Simulation summary

CaF₅Pd (space group C2/c, no. 15), oxygen replacing fluorine (site 1 of 3), 10% O-doped
functional: AM05
net spin magnetic moment per cell: 1 Bohr magnetons
maximum local spin moment: 0.614 Bohr magnetons

O₂S₂SnSr₂ (space group C2/m, no. 12), selenium replacing sulfur, substituted fraction x = 1/8
functional: DD-r2SCANH
calculated largest gap near EF: 4.109 eV
calculated gap between the highest occupied and lowest unoccupied levels: 4.109 eV

HfTi3Ir2Al16 (space group I4mm)
functional: PET-OMat-S (machine-learned potential)
isotropic shear modulus μ (Hill approximation): 58.81 GPa
Hill-averaged Young's modulus: 150.0 GPa
max. Γ phonon freq. (computed cell): 432.2 cm^-1
formation energy referenced to the P4/mmm phases of Hf₂IrAl₈ and Ti₂IrAl₈: 0.748 meV/atom
ν_VRH: 0.275
longitudinal wave velocity of the polycrystalline aggregate: 6.033 km s⁻¹

SiTbTi(100) (space group P4/nmm, no. 129), 6.0 Å slab
functional: PBEsol
magnetic moment: 2.15 μB/atom

V2MoCr (space group Fm-3m)
functional: HSE06
calculated electronic band gap: 0.00 eV

Zr2PtSi2 (space group Immm)
functional: PET-MAD-S 1.6 (machine-learned potential)
remark: without LO-TO splitting
highest optical phonon frequency at Γ: 414 cm^-1

Ni12CrGe5 (space group P-62m), far pair
functional: r2SCAN
a: 6.926 Å
lattice parameter c: 10.01 Å
shortest Cr···Cr pair distance d_min: 5.003 Å

Li₂O(001) (space group P4₂/mnm, no. 136), 9.2 Å slab
functional: PET-OMAD-S (machine-learned potential)
surface energy per unit area: 1.24 J m-2

GdO₄Pd₂ (space group I4₁/a, no. 88), neutral vacancy on the oxygen sublattice, 28-atom supercell
functional: r2SCAN
electronic density of states near the Fermi level (within about 0.4 eV): 0.381 states/eV per atom
spin polarization near EF: 2.70 %
net spin magnetic moment per cell: 27.91 Bohr magnetons
maximum local spin moment: 6.933 Bohr magnetons

As₄MgRu₆ (space group P-6m2, no. 187)
functional: HSE06
electronic density of states near the Fermi level (within about 0.4 eV): 0.379 states/eV per atom

AsCoSc₂ (space group Amm2, no. 38), zinc replacing arsenic, substituted fraction x = 1/6
functional: r2SCAN+rVV10
electronic density of states near the Fermi level (within about 0.4 eV): 0.610 states/eV per atom

Ba₃Bi₄Li₄ (space group C2/m, no. 12), germanium replacing bismuth (6-fold site), substituted fraction x = 1/12
functional: r2SCAN
a: 9.338 Å
unit cell dimension b: 16.75 Å
lattice parameter c: 5.087 Å
mean dopant–neighbour distance over the 6 closest atoms: 2.879 Å
ΔV/V (per-atom volumes): -1.121 %

Mg₃Rh₂Y₃Zn (space group P-62m, no. 189)
functional: r2SCAN+D3(BJ)
electronic density of states near the Fermi level (within about 0.2 eV): 0.580 states/eV per atom

O₆SrV₂(010) (space group C2/m, no. 12), 5.4 Å slab
functional: PBEsol
E_vac − E_VBM: 6.65 eV

FeHf₄Si(101) (space group P4/mcc, no. 124), 4.1 Å slab
functional: r2SCAN+rVV10
calculated electronic band gap: 0.00 eV

Ca₂F₂S (space group I4/mmm, no. 139)
functional: PBEsol
remark: doubtful: it relaxed to a cell whose proportions differ from the given one's by over 8%
bulk modulus B0: 69 GPa